crystal, space group, functional, result
B6Ta3Ti2, "Cmmm, no. 65", DFT-r2SCAN, plasma frequency 3.74 eV; rms Fermi velocity 5.55 ×10⁵ m/s; resistivity times mean free path 20.4 ×10⁻¹⁶ Ω m²; lowest plasma frequency 3.12 eV; highest plasma frequency 4.56 eV; resistivity times mean free path along best axis 14.3 ×10⁻¹⁶ Ω m²
IrK2NaO6, "Fm-3m, no. 225", DFT-r2SCAN, volume 14.2 Å³ per atom